DFT results

* B2 MgLa [Pm-3m], ε_[001] = +1%, uniaxial: PET-OMat-S (machine-learned potential) (remark: without LO-TO splitting) highest Γ-point phonon frequency 193 cm-1